Simulation summary

r2SCAN+U+rVV10 run on Ni7RhO16 (P-3m1) finished: mean atomic volume = 10 Å³ per atom
r2SCAN run on Sc3Os2Tl (P4/mmm) finished: mean atomic volume = 19 Å³ per atom
r2SCANh run on Mg4Ga8TiSn3N16 (I-4m2) finished: mean atomic volume = 12 Å³ per atom
r2SCAN run on Pd2Si3 (P63/mmc) finished: mean atomic volume = 16 Å³ per atom